First-principles data

| formula | symmetry | functional | excess enthalpy over a mechanical mixture of P3m1 SrGaGeH and P3m1 SrGaSiH [meV per atom] |
|---|---|---|---|
| Sr3Ga3SiGe2H3 | R3 | LDA | 0.097 |